Calculated properties

With PBEsol on HSE06 geometries, we obtain for a substitutional Ru impurity at the In site in bixbyite In2O3 [#206] (charge +1, spin 1, on the In site with 6 O at a mean 2.18 Å, about Ci symmetry, nucleus: In with 6 O at 2.12 to 2.29 Å, 3.34 Å from the atom with the most spin, mean of 2 alike) (remark: the sign means little, as η is near 1) an indium-115 quadrupole coupling constant eQV_zz/h of -128 MHz.